DFT results

* Al$_2$NP (space group P3m1, #156): GGA-PBEsol volume 14.9 Å³ per atom
* wurtzite GaAs (space group P63mc): PBE+D3 computed band gap E$_g$ 0.29 eV; vs lab value: GaAs (phase not stated): band gap 1.43 eV (E0 gap)
* CsLiH$_4$SO$_5$ (space group Cm, #8), +1.5% (001) biaxial strain: HSE06@PBE computed minimum direct energy gap 6.085 eV
* V2O5 (space group P2/m), at 5 GPa: PBE+U relative enthalpy ΔH vs. the I4/mmm polymorph -164.2 meV atom⁻¹
* Fe3CoNi8 (space group P2/m), +3% biaxial strain in the (010) plane: r²SCAN net magnetic moment μ 1.36 μ_B/atom
* BiSbSeTe2 (space group Pm), +3% shear strain between [010] and [100]: PBE+D3(BJ) strain energy per atom 2.423 meV atom⁻¹, tangential stress 0.839 GPa
* Li2RhAl (space group F-43m), on the lattice of Li2RhGa: rev-vdW-DF2 density of states N(E) averaged over approximately E$_F$ ± 0.2 eV 0.337 states/eV per atom, average electron speed at the Fermi level 7.731 10⁵ m/s
* CdZnS$_2$ (space group P3m1, #156): PET-OMAD-S+D3(BJ) (machine-learned potential) isotropic shear modulus μ (Hill approximation) 22.35 GPa, Hill-averaged Young's modulus 60.68 GPa, second-order elastic constant C$_{11}$ 98.62 GPa, second-order elastic constant C$_{12}$ 56.47 GPa, second-order elastic constant C$_{13}$ 50.46 GPa, second-order elastic constant C$_{33}$ 129.9 GPa